DFT results

When zinc antimonide (ZnSb$_2$) (P4$_1$2$_1$2) is calculated with r2SCAN+rVV10, the atomic volume is 30.6 Å^3/atom.
We ran rev-vdW-DF2 on Sr2NbWO5N (Pmmm) and found that its formation energy is -2.59 eV per atom.